First-principles data

* Si2H2Cl4 (P2_1/c), at 4 GPa: SevenNet-0+D3(BJ) (machine-learned potential) (remark: without LO-TO splitting) top optical phonon 2165 cm⁻¹
* TiPtSi (P63mc): DFT-PBEsol (remark: without LO-TO splitting) top optical phonon 345 cm⁻¹
* PtAl4Pb (P4/mmm): hybrid DFT (HSE06) (remark: without LO-TO splitting) top optical phonon 361 cm⁻¹
* C2As2F12N2Te4 (P2_1/c), at 4 GPa: HSE06+D3(BJ) (remark: without LO-TO splitting) top optical phonon 2463 cm⁻¹
* VNb6 (C2/m): PET-OMat-S (machine-learned potential) (remark: without LO-TO splitting) top optical phonon 204 cm⁻¹
* Ru4NiAl5 (C2/m): DFT-PBEsol (remark: without LO-TO splitting) top optical phonon 364 cm⁻¹
* C9H8INO2S (P-1), at 3 GPa: rVV10 (remark: without LO-TO splitting) top optical phonon 3093 cm⁻¹
* PdTiSi (P-62m): hybrid DFT (HSE06) (remark: without LO-TO splitting) top optical phonon 376 cm⁻¹
* GaNiMn2N (P4/mmm): MACE-MPA-0 (machine-learned potential) (remark: without LO-TO splitting) top optical phonon 528 cm⁻¹
* PbHgDy (F-43m): DFT-PBEsol (remark: without LO-TO splitting) top optical phonon 113 cm⁻¹
* Ta6Ti2Zr (C2/m): DFT-PBEsol (remark: without LO-TO splitting) top optical phonon 196 cm⁻¹
* PbCo3 (Cmcm): DFT (r2SCAN) (remark: doubtful: it relaxed to a cell whose proportions differ from the given one's by over 8%; without LO-TO splitting) top optical phonon 236 cm⁻¹